When the aqueous cleavage of the Si-O bond of SiF3-OB(OH)3⁻ (a cluster model of borosilicate glass) by HF with H3O⁺ (extra explicit H2O: 3, etchant: 1 mol/L, preassociated, mechanism: associative) is calculated with r2SCAN-D4/SMD//B3LYP-D4 (remark: this method missed its lab check), the G_rel of the reactant complex (RC) at 25 °C, with the infinitely separated reactants set to zero is -23.8 kJ mol⁻¹, the ΔG‡(TS1) vs. separated reactants (Si–F formation + H transfer, 25 °C) is -5.5 kJ mol⁻¹, the ΔG for forming the first intermediate, an adduct, from the separate reactants at 25 °C is -43.6 kJ mol⁻¹, the ΔG of the second intermediate vs. separated reactants (adduct, 25 °C) is -32.1 kJ mol⁻¹, the G(TS3, Si-O forming) − G(separated reactants) at 25 °C is -14.1 kJ mol⁻¹ and the relative free energy ΔG of the adduct INT3 at 25 °C with the separated reactants as reference is -43.0 kJ mol⁻¹.

When Ir(EtCp)(chd) adsorbed on Ir(211) precovered with 7.7 O per nm² (1.82 nm² cell, chd: 1,3-cyclohexadiene) is calculated with r2SCAN+rVV10//rev-vdW-DF2 (remark: the same calculation in rev-vdW-DF2 missed its lab check on clean surfaces; it binds differently on the clean surface), the adsorption energy relative to that on the clean surface (positive = destabilized) is 3.38 eV.